Calculated properties

orthorhombic Ga4Pt2ZrHf in Amm2, at 8 GPa | r2SCAN-L | electronic density of states near the Fermi level (within about 0.2 eV) 0.354 states/eV per atom
Ti4CuAg in P4/mmm, on the lattice of Ti4AuAg | r2SCAN | electronic density of states near the Fermi level (within about 0.2 eV) 0.592 states/eV per atom
monoclinic In2RbK3Sb2 in Pm, on the lattice of K3RbAg2Sb2 | PBEsol | electronic density of states near the Fermi level (within about 0.2 eV) 0.458 states/eV per atom
Ti4WRu3 in I4/mmm | HSEsol | electronic density of states near the Fermi level (within about 0.2 eV) 0.571 states/eV per atom
tetragonal CuRu2Sc3 in P4/mmm, on the lattice of Ti3Ru2Cu | HSE12 | electronic density of states near the Fermi level (within about 0.2 eV) 0.432 states/eV per atom
Nb4AuAlC2 in P-6m2 | HSE06 | electronic density of states near the Fermi level (within about 0.2 eV) 0.315 states/eV per atom
tetragonal Pt8Ta in I4/mmm, -0.8% uniaxial strain along [100] | PBEsol | electronic density of states near the Fermi level (within about 0.2 eV) 0.857 states/eV per atom | E_strained − E_unstrained 0.870 meV per atom | uniaxial stress (+ tensile, − compressive) -2.251 GPa
trigonal Ga2Au2ScBa in P-3m1 | BEEF-vdW | electronic density of states near the Fermi level (within about 0.2 eV) 0.610 states/eV per atom
monoclinic In4N2PAs in Pm, +6.75% shear strain between [010] and [001] | PBEsol | electronic density of states near the Fermi level (within about 0.2 eV) 0.145 states/eV per atom | E_strained − E_unstrained 8.491 meV per atom | τ_shear 1.860 GPa
WMoSi2C4 in P3m1, +2% uniaxial strain along [0001], other dimensions held | OFR2 | electronic density of states near the Fermi level (within about 0.2 eV) 0.428 states/eV per atom | E_strained − E_unstrained 6.494 meV per atom | uniaxial stress (+ tensile, − compressive) 9.400 GPa
tetragonal Ga2In2Y in I4/mmm | HSE06 | electronic density of states near the Fermi level (within about 0.2 eV) 0.345 states/eV per atom
orthorhombic CoIrRuNb in Pmmm, -0.8% biaxial strain in the (001) plane | PBEsol+SOC | electronic density of states near the Fermi level (within about 0.2 eV) 0.875 states/eV per atom | average electron speed at the Fermi level 3.882 10⁵ m/s
Ti6IrBi in Pm-3, +0.5% biaxial strain in the (001) plane | r2SCAN | electronic density of states near the Fermi level (within about 0.2 eV) 0.984 states/eV per atom | E_strained − E_unstrained 0.714 meV per atom | avg. in-plane stress (+ = tension) 1.306 GPa
zirconium sulfocarbide MAX phase in P63/mmc, +3% biaxial strain in the (10-10) plane | revTPSS | electronic density of states near the Fermi level (within about 0.2 eV) 0.210 states/eV per atom
tetragonal InNbTa2 in P4/mmm | HSE06 | electronic density of states near the Fermi level (within about 0.2 eV) 0.407 states/eV per atom
L10 FeNi, -1.5% uniaxial strain along [100] | WC | electronic density of states near the Fermi level (within about 0.2 eV) 0.649 states/eV per atom | degree of spin polarisation around E_F -36.05 % | maximum site-projected spin moment 2.612 Bohr magnetons [expt.: unstrained Fe0.5Ni0.5 (alloy, Fm-3m): ordered moment = 2.54 μB (single crystal, for Fe, 300 K, disordered, neutron scattering)]
orthorhombic Ta2Hf2CN3 in Cmmm | PBEsol | electronic density of states near the Fermi level (within about 0.2 eV) 0.327 states/eV per atom | Voigt–Reuss–Hill shear modulus 170.4 GPa | E_Hill 430.0 GPa | Poisson's ratio (Hill) 0.261 | isotropic aggregate V_P 6.043 km/s | polycrystalline transverse sound velocity 3.434 km/s
LaY2HfO in P4/mmm | r2SCAN | electronic density of states near the Fermi level (within about 0.2 eV) 1.043 states/eV per atom | polarization-averaged intraband plasma energy 3.587 eV | ab-plane unscreened plasma frequency 3.414 eV | free-carrier plasma energy in the c direction 3.910 eV | direction-averaged ρλ 13.69 10⁻¹⁶ Ω m² | product of resistivity and electron mean free path in the ab plane 17.11 10⁻¹⁶ Ω m²
PbSiCSn in P3m1 | HISS | electronic density of states near the Fermi level (within about 0.2 eV) 0.317 states/eV per atom | average electron speed at the Fermi level 8.230 10⁵ m/s | C11 111.2 GPa | C12 54.01 GPa | C13 18.23 GPa | C33 6.76 GPa
monoclinic TlWOBr4 in C2/m, +0.8% biaxial strain in the (100) plane | LDA | electronic density of states near the Fermi level (within about 0.2 eV) 0.860 states/eV per atom
cubic Hf3CdN4 in Pm-3m | PBEsol | electronic density of states near the Fermi level (within about 0.2 eV) 0.160 states/eV per atom | Voigt–Reuss–Hill shear modulus 146.6 GPa | E_Hill 368.7 GPa | C11 491.7 GPa | C12 133.7 GPa | C44 128.3 GPa
InSn in P4/mmm | TPSS | electronic density of states near the Fermi level (within about 0.2 eV) 0.511 states/eV per atom | average electron speed at the Fermi level 11.44 10⁵ m/s
monoclinic Pb2Ge3 in C2/m | revTPSS | electronic density of states near the Fermi level (within about 0.2 eV) 0.165 states/eV per atom
trigonal Zr2YN3 in P-3m1 | AM05 | electronic density of states near the Fermi level (within about 0.2 eV) 0.272 states/eV per atom